First-principles data

DFT (r2SCAN) predicts that tetragonal In4MgRh (No. 140) has an elastic constant (C11) of 93.9 GPa, an elastic constant (C12) of 59.4 GPa, an elastic constant (C13) of 56.5 GPa, an elastic constant (C33) of 111 GPa, an elastic constant (C44) of 17.2 GPa and an elastic constant (C66) of 25.6 GPa.